Simulation summary

r2SCAN+rVV10 on rescaled r2SCAN geometries gives S bound to the Ni vacancy in Ni₃Al (trinickel aluminide) in Pm3̄m (S adjacent to 8 Ni and 4 Al) (remark: not checked against measurements; run without spin, though r2SCAN would give the crystal moments) a binding energy of interstitial S to the vacancy (positive if they attract, without zero-point energy) of 2.78 eV and a binding energy of interstitial S to the vacancy (positive if they attract, with zero-point energy from r2SCAN) of 2.84 eV.
r2SCAN+rVV10 predicts that a C atom (in C6H20AlN3; bonded to 3 H and N; C-N 1.48 Å; one of 5 alike) of reacted Al(NMe2)3 (turned into C6H20AlN3 (with H2 from the slab, on O)) on α-quartz SiO2(0001) with 9.7 geminal silanols per nm² (coverage 0.70 per nm²) (remark: other products may be lower) has a bond length C-H of 1.09 Å and a height above the adsorbate-free surface's top heavy atom of 2.1 Å.